Na2CaI4 in Cmmm, partner: Al(001) / r2SCAN+rVV10 / adhesion energy per unit area on Al(001) calculated with r2SCAN+rVV10 0.27 J/m^2 / wetting ratio W_ad/2γ with Al(001) (r²SCAN+rVV10) 0.11 / γ_int with Al(001) (r²SCAN+rVV10) 1.18 J/m^2